Computed values

| formula | symmetry | system | method | ionisation energy [eV] |
|---|---|---|---|---|
| tetragonal thallium indium bromide Tl4InBr5(110) slab | I4/m | 22.0 Å thick film | HSE | 5.39 |
| SrCa2O3 | P-3m1 | (10-10) surface, 9.0 Å film | r²SCAN | 2.93 |
| rhombohedral gold cobalt sulfide AuCoS2(11-20) slab | R-3m | 10.0 Å thick film | HSE | 6.13 |
| rhombohedral beryllium zinc selenide BeZn3Se4(11-20) slab | R3m | 9.7 Å thick film | HISS | 6.68 |
| CdAg2P2S6 | - | sheet | LDA | 6.30 |
| BiSbS3 | C2/m | sheet, 2 layers | r²SCAN+D3(BJ) | 6.06 |
| rhombohedral calcium mercury iodide CaHgI2(11-20) slab | R-3m | 6.6 Å thick film | N12 | 5.57 |
| orthorhombic PdGeS3 | Cmc2_1 | sheet, layer count 2 | HLE16 | 7.28 |